the gas-phase ion-pair dissociation e⁻ + SiHCl₂Br → SiCl₂Br⁺ + H⁻ + e⁻ was studied in B2GP-PLYP-D3(BJ)//ωB97X-D3(BJ) (remark: not checked against measurements), where its thermochemical threshold at 0 K equals 10.97 eV.
Within PBE0-D3(BJ)//ωB97X-D3(BJ), the H⁻ + V(O)H₂⁺ (rearranged) ion-pair channel of gas-phase V(O)H₃ under electron impact (remark: not checked against measurements) is found to have a thermochemical threshold at 0 K of 8.70 eV.
the gas-phase ion-pair dissociation e⁻ + VCl₃I → VCl₂I⁺ + Cl⁻ + e⁻ was studied in r2SCAN-D4//ωB97X-D3(BJ) (remark: not checked against measurements), where its thermochemical threshold at 0 K equals 8.48 eV.
the reaction BH(NH₂)(g) + e⁻ → B(NH₂)⁺(g) + H(g) + 2e⁻ was studied in PBE0-D3(BJ)//ωB97X-D3(BJ) (remark: not checked against measurements), where its thermochemical threshold at 0 K equals 11.92 eV.
the reaction HN₃(g) + e⁻ → N₂H⁺(g) + N(g) + 2e⁻ (parent molecule: hydrazoic acid) was studied in ωB97M-V//ωB97X-D3(BJ), where its thermochemical threshold at 0 K equals 12.64 eV.
Within CCSD(T)//ωB97X-D3(BJ), the gas-phase dissociative ionization e⁻ + TiCp(OH) → TiCp⁺ + OH + 2 e⁻ (remark: not checked against measurements) is found to have a thermochemical threshold at 0 K of 11.20 eV.
Within r2SCAN-D4//ωB97X-D3(BJ), the gas-phase dissociative ionization e⁻ + InH3(SMe2) → InH2(SMe2)⁺ + H + 2 e⁻ (remark: not checked against measurements) is found to have a thermochemical threshold at 0 K of 8.66 eV.
the gas-phase dissociative electron attachment e⁻ + C3H8 → nPr + H⁻ (parent molecule: propane) was studied in CCSD(T)//ωB97X-D3(BJ) (remark: not checked against measurements), where its thermochemical threshold at 0 K equals 3.57 eV.
Within r2SCAN-D4//ωB97X-D3(BJ), the gas-phase dissociative ionization e⁻ + GeMeF2 → GeMeF + F⁺ + 2 e⁻ (remark: not checked against measurements) is found to have a thermochemical threshold at 0 K of 21.59 eV.
the gas-phase reaction e + BHCl → BH + Cl⁺ + 2e was studied in CCSD(T)//ωB97X-D3(BJ) (remark: not checked against measurements), where its thermochemical threshold at 0 K equals 17.18 eV.
Within B2GP-PLYP-D3(BJ)//ωB97X-D3(BJ), the gas-phase dissociative electron attachment e⁻ + SiCpF2 → SiF2⁻ + Cp (remark: not checked against measurements) is found to have a thermochemical threshold at 0 K of 0.83 eV.
the gas-phase dissociative ionization e⁻ + Si(allyl)Me3 → Si(allyl)Me2⁺ + CH3 + 2 e⁻ was studied in CCSD(T)//ωB97X-D3(BJ) (remark: not checked against measurements), where its thermochemical threshold at 0 K equals 9.82 eV.
the gas-phase dissociative electron attachment e⁻ + HCOOMe → OCH3⁻ + HCO (parent molecule: methyl formate) was studied in CCSD(T)//ωB97X-D3(BJ) (remark: not checked against measurements), where its thermochemical threshold at 0 K equals 2.71 eV.
the gas-phase dissociative electron attachment e⁻ + AlH(OH)2 → Al(OH)2 + H⁻ was studied in B2GP-PLYP-D3(BJ)//ωB97X-D3(BJ) (remark: not checked against measurements), where its thermochemical threshold at 0 K equals 3.07 eV.
the gas-phase dissociative ionization e⁻ + C2HF3 → CHF=CF + F⁺ + 2 e⁻ (parent molecule: trifluoroethylene) was studied in ωB97M-V//ωB97X-D3(BJ), where its thermochemical threshold at 0 K equals 22.97 eV.
Within B2GP-PLYP-D3(BJ)//ωB97X-D3(BJ), the gas-phase reaction e + BH₂(NH₃) → BH(NH₃) + H⁺ + 2e (remark: not checked against measurements; a ground state's spin is unsure) is found to have a thermochemical threshold at 0 K of 17.76 eV.